Calculated properties

When gas-phase Nb(N(CH3)2)5 + H -> Nb(CH3NCH2)(N(CH3)2)4 + H2 is calculated with ωB97X-D3(BJ), the Hirshfeld charge on the Nb in the first product is 0.71 e, the H-H distance (new bond in the second product) is 0.76 Å and the H-H Mayer bond order (new bond in the second product) is 1.00.